Relaxed structures from a DFT study of one He atom on free-standing graphene with a divacancy whose 4 rim atoms each carry one H

They can include metastable forms, forms that only their symmetry keeps from distorting, and reference structures, such as a clean host or a free molecule. Many lattices were held, and may come from another functional. Learned potentials proposed many of the starting structures, and made any amorphous part.

A sheet (70 C, 4 H and 1 He atoms), relaxed in r2SCAN+rVV10:
75
Lattice="14.7365 0 0 -7.3683 12.7622 0 0 0 14" pbc="T T F"
H 13.701 0.142 4.045
H -6.728 11.938 4.053
C 7.984 10.897 4.333
C 5.444 12.363 4.328
C 6.759 10.247 4.387
C 5.495 10.976 4.385
C 6.749 8.842 4.612
C 4.283 10.265 4.612
C 11.668 0.34 4.666
C 5.521 8.14 4.71
C 7.98 8.144 4.711
C 4.288 8.852 4.711
C -5.539 10.276 4.67
C 3.063 10.982 4.711
C 6.759 6.021 4.848
C 5.526 6.731 4.826
C 7.984 6.725 4.81
C 3.066 8.151 4.827
C 1.835 8.864 4.85
C 9.206 8.854 4.753
C 1.832 10.277 4.811
C 3.064 12.399 4.751
C 9.211 0.35 4.859
C 6.756 0.355 4.946
C 9.221 1.765 4.882
C 11.689 1.759 4.916
C 7.994 2.476 4.92
C 10.463 2.467 4.917
C 7.99 3.895 4.919
C 6.763 4.604 4.919
C 9.221 4.601 4.917
C -3.071 6.029 4.945
C 4.298 6.027 4.919
C 9.214 6.02 4.877
C 3.07 6.736 4.92
C 10.439 6.733 4.894
C -4.303 8.152 4.86
C -1.852 8.161 4.922
C 0.606 8.159 4.92
C -3.082 8.868 4.885
C -0.621 8.867 4.921
C -3.095 10.295 4.921
C -0.625 10.286 4.92
C -4.321 11.003 4.922
C 0.606 10.989 4.879
C 0.612 12.407 4.894
C 6.762 1.773 4.962
C 5.536 2.486 5.029
C 5.533 3.899 4.99
C 10.45 3.894 4.954
C 4.303 4.611 5.012
C 11.671 4.61 4.978
C -0.616 6.037 5.028
C 1.842 6.032 5.013
C -1.845 6.743 4.961
C 0.61 6.742 4.99
C -1.853 10.997 4.957
C -1.843 12.412 4.981
C 4.304 0.362 5.088
C 4.306 1.78 5.129
C -1.838 3.908 5.084
C 3.08 3.911 5.128
C -0.612 4.619 5.127
C 1.847 4.623 5.128
C 3.085 2.497 5.227
C 12.908 2.487 5.166
C 0.62 3.92 5.226
C -4.3 12.422 5.173
C 1.923 0.399 5.511
C 1.873 1.786 5.453
C -0.616 1.865 5.502
C 0.61 2.516 5.45
H 14.098 0.824 5.778
H -6.334 12.62 5.793
He 4.662 12.166 9.955

A sheet (70 C, 4 H and 1 He atoms), relaxed in r2SCAN+rVV10:
75
Lattice="14.7365 0 0 -7.3683 12.7622 0 0 0 14" pbc="T T F"
H 13.703 0.142 5.279
H -6.728 11.938 5.279
C 6.759 10.247 5.612
C 7.984 10.897 5.558
C 5.495 10.976 5.612
C 5.445 12.363 5.558
C 6.749 8.842 5.837
C 4.283 10.266 5.837
C 11.669 0.341 5.895
C 5.522 8.14 5.935
C 7.98 8.144 5.935
C 4.289 8.852 5.935
C -5.539 10.276 5.895
C 3.063 10.983 5.935
C 7.984 6.725 6.034
C 9.206 8.854 5.977
C 1.832 10.277 6.035
C 3.065 12.4 5.978
C 9.212 0.35 6.085
C 9.222 1.765 6.109
C 11.69 1.759 6.146
C 7.994 2.476 6.146
C 10.464 2.467 6.146
C 7.99 3.895 6.145
C 6.763 4.604 6.144
C 9.221 4.601 6.143
C 4.298 6.027 6.144
C 6.759 6.021 6.073
C 9.214 6.02 6.102
C 3.071 6.736 6.144
C 5.527 6.731 6.05
C 10.439 6.733 6.119
C -4.302 8.152 6.084
C -1.852 8.161 6.146
C 0.606 8.159 6.144
C 3.066 8.151 6.05
C -3.082 8.868 6.109
C -0.621 8.867 6.145
C 1.835 8.864 6.073
C -3.095 10.295 6.145
C -0.625 10.286 6.143
C -4.321 11.003 6.146
C 0.606 10.989 6.102
C 0.612 12.407 6.119
C 6.757 0.355 6.171
C 6.762 1.773 6.187
C 5.534 3.899 6.215
C 10.451 3.894 6.181
C 4.303 4.611 6.238
C 11.671 4.61 6.206
C -3.07 6.029 6.171
C 1.842 6.032 6.238
C -1.845 6.743 6.187
C 0.61 6.742 6.216
C -1.853 10.997 6.181
C -1.843 12.412 6.206
C 4.304 0.363 6.313
C 5.537 2.486 6.254
C -1.838 3.908 6.313
C -0.615 6.038 6.255
C 4.306 1.78 6.355
C 12.908 2.487 6.398
C 3.08 3.911 6.354
C -0.611 4.619 6.355
C 1.847 4.623 6.354
C -4.3 12.422 6.397
C 3.086 2.497 6.453
C 0.62 3.92 6.453
C 1.924 0.4 6.735
C 1.874 1.786 6.679
C -0.615 1.866 6.735
C 0.61 2.516 6.679
H 14.097 0.825 7.015
H -6.334 12.621 7.014
He 6.547 11.336 8.721

A sheet (70 C, 4 H and 1 He atoms), relaxed in r2SCAN+rVV10:
75
Lattice="14.7365 0 0 -7.3683 12.7622 0 0 0 14" pbc="T T F"
He 0.794 1.45 5.287
H 13.702 0.141 6.978
H -6.728 11.937 6.978
C 6.758 10.246 7.313
C 7.984 10.896 7.257
C 5.495 10.976 7.313
C 5.445 12.362 7.257
C 6.748 8.841 7.538
C 4.283 10.265 7.538
C 11.668 0.34 7.594
C 5.521 8.139 7.637
C 7.98 8.143 7.637
C 4.288 8.851 7.637
C -5.539 10.275 7.594
C 3.063 10.982 7.636
C 7.984 6.724 7.737
C 9.206 8.853 7.679
C 1.832 10.276 7.737
C 3.065 12.399 7.678
C 9.211 0.349 7.786
C 9.221 1.764 7.811
C 11.689 1.759 7.846
C 7.994 2.476 7.849
C 10.463 2.467 7.847
C 7.99 3.895 7.848
C 6.763 4.603 7.848
C 9.221 4.601 7.846
C 4.298 6.026 7.848
C 6.759 6.02 7.776
C 9.214 6.019 7.805
C 3.07 6.735 7.848
C 5.526 6.73 7.754
C 10.439 6.733 7.821
C -4.303 8.152 7.786
C -1.852 8.16 7.849
C 0.605 8.158 7.848
C 3.066 8.151 7.754
C -3.082 8.868 7.811
C -0.622 8.867 7.847
C 1.835 8.863 7.776
C -3.095 10.295 7.847
C -0.625 10.286 7.846
C -4.321 11.003 7.846
C 0.606 10.989 7.805
C 0.612 12.406 7.821
C 6.757 0.355 7.874
C 6.762 1.772 7.89
C 5.533 3.898 7.92
C 10.45 3.894 7.883
C 4.303 4.611 7.942
C 11.671 4.609 7.908
C -3.071 6.029 7.874
C 1.842 6.031 7.942
C -1.846 6.742 7.89
C 0.61 6.741 7.919
C -1.853 10.997 7.883
C -1.843 12.412 7.908
C 4.304 0.362 8.015
C 5.536 2.485 7.958
C -1.838 3.908 8.015
C -0.615 6.037 7.958
C 4.306 1.779 8.058
C 12.908 2.486 8.098
C 3.08 3.91 8.058
C -0.612 4.618 8.057
C 1.847 4.622 8.058
C -4.3 12.421 8.098
C 3.085 2.496 8.156
C 0.62 3.92 8.155
C 1.923 0.399 8.435
C 1.873 1.785 8.38
C -0.616 1.865 8.435
C 0.61 2.515 8.38
H 14.096 0.824 8.713
H -6.334 12.619 8.713
